LiClF₂ (space group C2/m, no. 12)
functional: r²SCAN+rVV10
change of the mean refractive index with pressure: 14.10 10⁻³ per GPa
largest acousto-optic figure of merit for longitudinal sound: 8.69 10⁻¹⁵ s³/kg
largest Brillouin figure n⁷p²/ρv: 806.9 10⁻⁹ m² s/kg

BeRbBr₃ (space group R3m, no. 160)
functional: r2SCAN meta-GGA
change of the mean refractive index with pressure: 89.04 10⁻³ per GPa
largest stress-optic coefficient: 28.4 per TPa
largest acousto-optic figure of merit for longitudinal sound: 165.78 10⁻¹⁵ s³/kg